formula & symmetry & system & method & remark & result \\
\hline
H interstitial at the coincidence-site interface between θ-CuAl$_{2}$(001) (Al-terminated) and WC-type TaN(0001) (N-terminated) & - & most stable interstitial site, one solute atom per 1.08 nm², matched at 3:15 surface cells, rotated by 15°, TaN strained by 0.1% and -3.7% & r²SCAN & not checked against measurements; an idealized interface, with no sites tried inside the TaN & E$_{seg}$ relative to a bulk CuAl$_{2}$ interstitial site (negative = bound) -0.54 eV \\
gaseous In(NH2) & - & name: amidoindium & binary-encounter-Bethe (BEB) theory on Hartree-Fock orbitals with an ωB97M-V threshold & this method missed its lab check & peak total electron-impact ionisation cross-section 7.46 Å² \\
O vacancy near the interface of ZrO$_{2}$/SiO$_{2}$ on the (001) surface of Si & - & 0.8 Å into the amorphous SiO2 from interface 3, the second interface of SiO2 with ZrO2, at a site bonded to 1 Si + 2 Zr & HISS & one site in one model; a nearby site is lower; a lower state of another sort isn't counted; not converged with the cell's size; the same calculation in HSE06 missed its lab check & U_eff (q = +1) 0.13 eV \\
amorphous multicomponent oxide with In, Ga and Zn cations in a mole ratio of 1:2:1 & - & In atom (bonded to 6 O at 2.08 to 2.34 Å), defect-free, quenched sample 6 & r²SCAN & such values missed their lab check, which had only other elements; a learned potential made the glass & ¹¹⁵In quadrupolar coupling constant C_Q 208 MHz; asymmetry parameter of the nuclear quadrupole interaction 0.66 \\
Ag on W's site in amorphous W50Si20N30 & - & mean over sites & r²SCAN & not checked against measurements; a learned potential made the glass; the glass settled further at some sites & formation energy of the substitutional atom, bulk Ag and W references 2.10 eV \\
near-interfacial O_i defect in an a-HfO$_{2}$/a-In$_{2}$O$_{3}$ stack & - & 0.0 Å into the amorphous HfO2 from interface 1, bonded to 1 Hf + 2 O at charge +2, bonded to 2 Hf + 1 In at charge -2 & HSE06 & one site in one model; this method missed its lab check & +1/0 CTL referenced to the VBM of amorphous In$_{2}$O$_{3}$ 1.01 eV; E$_{CBM}$(a-In$_{2}$O$_{3}$) − ε(+1/0) 1.03 eV; +1/0 CTL referenced to the VBM of amorphous HfO$_{2}$ 1.30 eV; E$_{CBM}$(a-HfO$_{2}$) − ε(+1/0) 4.25 eV; 0/-2 CTL referenced to the VBM of amorphous In$_{2}$O$_{3}$ 1.86 eV; E$_{CBM}$(a-In$_{2}$O$_{3}$) − ε(0/-2) 0.18 eV \\
gaseous GeH3(tBu) & - & name: (tert-butyl)germane & binary-encounter-Bethe (BEB) theory on Hartree-Fock orbitals with an ωB97M-V threshold & this method missed its lab check & peak total electron-impact ionisation cross-section 15.1 Å² \\
adsorbed (CH₃)₂NNH₂ on Me-amd-precovered (2.5 nm⁻²) Rh(111) & - & 1.57 nm² cell, Me-amd: N,N'-dimethylacetamidinate & rev-vdW-DF2 & this method missed its lab check on clean surfaces & adsorption energy, with more negative values meaning stronger binding -1.01 eV \\
RuF5 adsorbed on Ru(0001) precovered with 13.8 Al per nm² & - & 1.02 nm² cell & optB88-vdW//rev-vdW-DF2 & the same calculation in rev-vdW-DF2 missed its lab check on clean surfaces; an adsorbed state may be short-lived; it may split as it lands & adsorption energy, with more negative values meaning stronger binding -7.01 eV; ΔE$_{ads}$ relative to the clean surface (positive = weaker adsorption) -2.49 eV \\
SiC & P6$_{3}$mc & PKA on the C sublattice, 4H polytype, on one of the polytype's inequivalent sites, bonded to 4 Si, 192-atom cell at 0 K, kicked along [-1 0.52 0.48 0.73], 45° from pointing at a bonded neighbour, on a line that passes 0.9 Å from the Si atom 4.3 Å ahead, one trajectory after a recoil of 27.1 eV & r2SCAN molecular dynamics & - & E$_{pot}$(t = 23.77 fs) − E$_{pot}$(perfect crystal) 17.95 eV; E$_{pot}$(t = 35.57 fs) − E$_{pot}$(perfect crystal) 21.01 eV; E$_{pot}$(t = 53.82 fs) − E$_{pot}$(perfect crystal) 22.30 eV; E$_{pot}$(t = 81.29 fs) − E$_{pot}$(perfect crystal) 20.58 eV; E$_{pot}$(t = 121.29 fs) − E$_{pot}$(perfect crystal) 19.94 eV; E$_{pot}$(t = 182.94 fs) − E$_{pot}$(perfect crystal) 18.94 eV \\
HfSiO4 & I41/amd & N on O's site next to N on O's site, charge -1, spin 1/2, about C1 symmetry, nucleus: O with 1 Si at 1.62 Å and 2 Hf at 2.18 to 2.23 Å, 2.85 Å from the atom with the most spin & DD-PBE0 on HSE06 geometries & this charge is never the stable one & ¹⁷O isotropic hyperfine coupling constant -8.06 MHz; uniaxial hyperfine constant b of the oxygen-17 nucleus (A∥ = a + 2b) -2.56 MHz; Voronoi spin population of the atom 0.013 electrons \\
monoclinic HfO$_{2}$ & P2$_{1}$/c & F–Nb defect pair (F$_{O}$–Nb$_{Hf}$), in its lowest form at each charge & DD-r2SCAN & not checked against measurements & relaxation volume of the defect with charge +1, electron chemical potential at the VBM -1.7 Å3; relaxation volume (charge state +1, electron reservoir at the CBM) -0.5 Å3 \\
W & Im$\bar{3}$m & randomly distributed Cu_W substitutional defects, 12.0 per 100 lattice sites, atoms at rest, averaged over directions & r2SCAN + Kubo-Greenwood on PBEsol geometries & spin-orbit coupling, which is left out, would probably raise it & residual electrical resistivity 69.7 micro-ohm cm; ρ$_{res}$/c (c = defect concentration) 5.8 μΩ cm per % of sites \\
Ni$_{2}$Si & Pnma & Ru$_{i}$ migration, axes b < a < c & RPBE on r2SCAN geometries & not checked against measurements & migration energy along [010] 1.67 eV; dissolution energy of Ru at the rate-limiting saddle point (reference: bulk ruthenium) 4.42 eV \\
HfSi$_{2}$ & Cmcm & suspended 1.3 nm diameter [100]-oriented nanowire, 30 atoms per repeat, as Hf10Si20 & r²SCAN & not checked against measurements; partly reconstructed from the ideal cut & excess energy with respect to bulk at 0 K 0.557 eV atom⁻¹; (E − E$_{bulk}$)/A at 0 K (A the nominal surface area) 1.79 J/m2 \\
amorphous multicomponent oxide with In, Ga and Zn cations in a mole ratio of 1:1:2 & - & Zn atom (bonded to 4 O at 1.96 to 2.03 Å), defect-free, quenched sample 7 & r²SCAN & such values missed their lab check; a learned potential made the glass & nuclear quadrupole coupling constant C_Q of ⁶⁷Zn 14.8 MHz; asymmetry parameter of the nuclear quadrupole interaction 0.83 \\
isolated Al atom on a single WS$_{2}$ layer & - & - & rev-vdW-DF2 & the same calculation in r2SCAN+rVV10 missed its lab check on metal adatoms & adatom adsorption energy, E$_{ads}$ = E(slab+atom) − E(slab) − E(atom) -1.180 eV \\
aqueous equilibrium [Ce(H2O)9]⁴⁺ + SO4²⁻ ⇌ [Ce(SO4)(H2O)7]²⁺ + 2 H2O & - & ligand, in any protonation state: sulfate & ωB97M-V/SMD//B3LYP-D4 with 12 explicit outer waters & this method missed its lab check; the method's mean absolute error on like measurements is 2.5 log units & lg K for complex formation at 25 °C 5.7; standard reaction free energy ΔG° at 25 °C -32.8 kJ/mol \\
zinc blende Zn0.67Mg0.33O with Sr on 16.7% of the cation sites & - & stress-free, one quasi-random Zn24Mg16Sr8O48 cell & r2SCAN+rVV10 & the same calculation in HSE06 missed its lab check & theoretical bandgap (counting any defect levels) 2.18 eV \\
amorphous In-Ga-O with In:Ga = 1:5 & - & O atom (neighbours Ga at 1.82 Å (which has 4 O), Ga at 1.88 Å (4 O), Ga at 2.04 Å (4 O); 2.3 Å from the defect) at an O vacancy (charge 0; the missing O was bonded to 3 Ga; nearest metals Ga at 1.5 Å, Ga at 1.6 Å, Ga at 2.2 Å, Ga at 3.5 Å and Ga at 3.9 Å), 1 eV broadening, energy scale calibrated to ZnO's measured peak & LAK with a full core hole on r2SCAN geometries & such values missed their lab check; a learned potential made the glass & O K-edge absorption threshold (taken at a cross-section of 0.25 Mb) 532.44 eV; centroid energy of the O K-edge absorption spectrum between 528 and 548 eV 538.62 eV; oxygen K-edge absorption peak energy (1st of 4 peaks) 534.4 eV; energy position of oxygen K-edge XANES peak 2 of 4 536.1 eV; E$_{peak}$ (O K-edge absorption, peak 3 of 4) 539.5 eV; oxygen K-edge absorption peak energy (4th of 4 peaks) 545.2 eV \\
GaN & - & F–F defect pair (F$_{i}$–F$_{i}$), charge -2, Cs symmetry, local vibrational mode: the 3rd highest of 3 found about its light atoms, shared by the defect's F and F, in a phonon gap & PBEsol at r2SCAN's lattice & its lab check passed, but had no case like this & harmonic wavenumber for a supercell of 72 lattice sites with single-k-point sampling 347 cm⁻¹ \\
F diffusion along the Σ3(111)[1$\bar{1}$0] symmetric tilt GB in fcc Cu & - & - & r²SCAN & this method missed its lab check & segregation energy from the Cu lattice interior, most stable bulk site as reference (negative = stable segregation) 0.00 eV \\
InAlP$_{2}$ & P$\bar{4}$m2 & Ge substitutional on In, in the growth that favours it most, with chemical potentials relative to the elements of 0 eV for Ge and -0.71 eV for In & r2SCAN with HSE06 band edges & not checked against measurements & formation energy at the VBM for charge state +1 -0.89 eV; formation energy at the VBM for charge state -1 3.06 eV; energy of defect formation with the Fermi level at the gap centre 0.24 eV \\
clean (101) face of TiO$_{2}$ in the anatase structure & - & surface Ti atom (bonded to 5 O, and to O of the adsorbate; 0.7 Å below the adsorbate-free surface's top heavy atom) beside intact adsorbed hexafluoroacetylacetone (enol), coverage 0.86 per nm² & HSE06 ΔSCF on r2SCAN+rVV10 geometries & its lab check passed, but had no case like this; at best metastable, as a reacted form is lower; less sure, as electrons probably drifted into a level that the hole pulls down; less sure for a transition metal in a compound & Ti 2p3/2 relative binding energy (substrate line set to zero) -0.04 eV \\